First-principles data

r²SCAN+rVV10 predicts that ZrAtBr2 (Ama2) has a nearest-neighbour Zr–Br distance of 2.70 angstrom and a nearest-neighbour Zr–At distance of 2.98 angstrom.
r²SCAN predicts that Mg6Rh5Bi (No. 71) has a nearest-neighbour Mg–Rh distance of 2.61 angstrom and a nearest-neighbour Mg–Bi distance of 2.94 angstrom.
r²SCAN+rVV10 gives FrLiI2 (No. 129) a nearest-neighbour Li–I distance of 2.70 angstrom and a nearest-neighbour Fr–I distance of 3.86 angstrom.
r²SCAN+rVV10 predicts that La2In3NpTe6 (No. 12) has a nearest-neighbour Np–Te distance of 3.17 angstrom, a nearest-neighbour La–Te distance of 3.22 angstrom and a nearest-neighbour In–Te distance of 3.39 angstrom.
r²SCAN predicts that Ti6FeAs2 (P-62m) has a nearest-neighbour Ti–Fe distance of 2.40 angstrom and a nearest-neighbour Ti–As distance of 2.67 angstrom.
r²SCAN gives InZrS2 (P-3m1) a nearest-neighbour Zr–S distance of 2.58 angstrom and a nearest-neighbour In–S distance of 3.35 angstrom.
r²SCAN gives ScCo2RuC (No. 123) a nearest-neighbour Co–C distance of 1.92 angstrom, a nearest-neighbour Ru–C distance of 2.01 angstrom and a nearest-neighbour Sc–Ru distance of 2.71 angstrom.
r²SCAN+rVV10 predicts that K2Y4Sn2S11 (No. 130) has a nearest-neighbour Sn–S distance of 2.38 angstrom, a nearest-neighbour Y–S distance of 2.68 angstrom and a nearest-neighbour K–S distance of 3.34 angstrom.
r²SCAN+rVV10 gives Sr2CuZrSe5 (No. 36) a nearest-neighbour Cu–Se distance of 2.36 angstrom, a nearest-neighbour Zr–Se distance of 2.68 angstrom and a nearest-neighbour Sr–Se distance of 3.04 angstrom.
r²SCAN predicts that Ti2ON2 (No. 1) has a nearest-neighbour Ti–N distance of 1.90 angstrom and a nearest-neighbour Ti–O distance of 1.97 angstrom.
r²SCAN gives ZrTi2Ni2Pd2As4 (No. 6) a nearest-neighbour Ni–As distance of 2.37 angstrom, a nearest-neighbour Pd–As distance of 2.45 angstrom, a nearest-neighbour Ti–As distance of 2.49 angstrom and a nearest-neighbour Zr–As distance of 2.69 angstrom.
r²SCAN predicts that LiNb3Rh4Bi4 (No. 121) has a nearest-neighbour Nb–Rh distance of 2.63 angstrom, a nearest-neighbour Rh–Bi distance of 2.66 angstrom and a nearest-neighbour Li–Rh distance of 2.90 angstrom.
r²SCAN gives YZrGe4 (No. 38) a minimum Ge–Ge interatomic distance of 2.52 angstrom, a nearest-neighbour Zr–Ge distance of 2.82 angstrom and a nearest-neighbour Y–Ge distance of 2.92 angstrom.
r²SCAN+U predicts that CeMn2Ge4O12 (P4/nbm) has a nearest-neighbour Ge–O distance of 1.74 angstrom, a nearest-neighbour Mn–O distance of 2.13 angstrom and a nearest-neighbour Ce–O distance of 2.35 angstrom.
r²SCAN gives Ti2CO (No. 141) a nearest-neighbour Ti–C distance of 2.06 angstrom and a nearest-neighbour Ti–O distance of 2.14 angstrom.
r²SCAN gives TiNb2Mo (No. 123) a nearest-neighbour Nb–Mo distance of 2.76 angstrom and a nearest-neighbour Ti–Nb distance of 2.86 angstrom.
r²SCAN+rVV10 gives Cs2LiSbCl6 (Fm-3m) a nearest-neighbour Li–Cl distance of 2.56 angstrom, a nearest-neighbour Sb–Cl distance of 2.64 angstrom and a nearest-neighbour Cs–Cl distance of 3.68 angstrom.
r²SCAN gives Y7Rh2Te2 (No. 44) a nearest-neighbour Y–Rh distance of 2.85 angstrom and a nearest-neighbour Y–Te distance of 3.14 angstrom.
r²SCAN+rVV10 predicts that Rb3CrNp3Se8 (No. 166) has a nearest-neighbour Cr–Se distance of 2.67 angstrom, a nearest-neighbour Np–Se distance of 2.89 angstrom and a nearest-neighbour Rb–Se distance of 3.38 angstrom.
r²SCAN predicts that LuCr4Al8 (No. 139) has a minimum Cr–Cr interatomic distance of 2.59 angstrom, a nearest-neighbour Cr–Al distance of 2.60 angstrom and a nearest-neighbour Lu–Al distance of 3.11 angstrom.
r²SCAN+rVV10 predicts that Li(NH3)Cl (monoamminelithium chloride) (No. 36) has a nearest-neighbour N–H distance of 1.02 angstrom, a nearest-neighbour Li–N distance of 2.02 angstrom and a nearest-neighbour Li–Cl distance of 2.39 angstrom.
r²SCAN gives FrLa(SeO3)2 (No. 15) a nearest-neighbour Se–O distance of 1.69 angstrom, a nearest-neighbour La–O distance of 2.47 angstrom and a nearest-neighbour Fr–O distance of 3.04 angstrom.
r²SCAN+U predicts that FePaMoO6 (No. 163) has a nearest-neighbour Mo–O distance of 2.03 angstrom, a nearest-neighbour Fe–O distance of 2.09 angstrom and a nearest-neighbour Pa–O distance of 2.18 angstrom.
r²SCAN gives Sc4Pt3In (P4/mmm) a nearest-neighbour Sc–Pt distance of 2.84 angstrom and a nearest-neighbour Sc–In distance of 2.95 angstrom.
r²SCAN predicts that CaNiAl2 (No. 63) has a nearest-neighbour Ni–Al distance of 2.45 angstrom and a nearest-neighbour Ca–Ni distance of 2.83 angstrom.
r²SCAN predicts that Sc7SbS5 (No. 63) has a nearest-neighbour Sc–S distance of 2.51 angstrom and a nearest-neighbour Sc–Sb distance of 2.88 angstrom.
r²SCAN predicts that HfTi2ZnN (No. 123) has a nearest-neighbour Ti–N distance of 2.04 angstrom, a nearest-neighbour Hf–N distance of 2.20 angstrom and a nearest-neighbour Hf–Zn distance of 2.89 angstrom.
r²SCAN predicts that Ni6CuZn3 (No. 11) has a nearest-neighbour Ni–Zn distance of 2.44 angstrom, a minimum Ni–Ni interatomic distance of 2.45 angstrom and a nearest-neighbour Ni–Cu distance of 2.47 angstrom.
r²SCAN gives CaHgPb (No. 194) a nearest-neighbour Hg–Pb distance of 2.87 angstrom and a nearest-neighbour Ca–Pb distance of 3.50 angstrom.
r²SCAN+rVV10 predicts that AcSeS (No. 14) has a minimum Se–Se interatomic distance of 2.48 angstrom and a nearest-neighbour Ac–S distance of 3.01 angstrom.
r²SCAN predicts that Ta4Nb3W (Pmna) has a minimum Ta–Ta interatomic distance of 2.82 angstrom, a nearest-neighbour Ta–W distance of 2.82 angstrom, a nearest-neighbour Ta–Nb distance of 2.83 angstrom and a minimum Nb–Nb interatomic distance of 2.86 angstrom.
r²SCAN gives Sc3Hf4N8 (No. 12) a nearest-neighbour Hf–N distance of 2.15 angstrom and a nearest-neighbour Sc–N distance of 2.23 angstrom.